First-principles data

With DFT (LDA), we obtain for WGeSi (space group No. 107) (remark: doubtful: it includes the strain energy of another functional's geometry) a formation enthalpy of -0.21 eV/atom.

With DFT-PBE, we obtain for the (100) surface of CoPdNi (space group I4mm) (6.6 Å film) a work function φ of 4.45 eV.

Calculations on the (11-20) facet of ordered Hg0.5Cd0.5Se (space group No. 156) (4.4 Å film) with PBE+D4 (remark: doubtful: it includes the strain energy of another functional's geometry) yield a γ_surf of 0.29 J/m^2.

Calculations on MgCd4Se5 (space group R3m) with PET-OMat-S (machine-learned potential) yield a V/N of 29.3 Å³/atom.

With DFT-PBEsol, we obtain for the (010) surface of Cd3HgTe4 (space group Cm) (6.9 Å film) an ionisation energy of 5.38 eV.

With DFT-PBE, we obtain for the (110) facet of zinc-blende Si0.5Ge0.5 (space group No. 216) (5.9 Å film, hydrogen-capped) (remark: doubtful: it includes the strain energy of another functional's geometry) a surface energy γ relative to the bulk crystal and gas-phase H2 of 0.128 J/m^2.

With PBE+D3(BJ), we obtain for As2Se3 (space group C2/m) an average spacing between neighboring layers of 6.564 Å.

With DFT-r2SCAN, we obtain for the (100) surface of MgCd2Zn3O6 (space group C2) (15.2 Å film) a calculated lowest direct bandgap of 1.172 eV.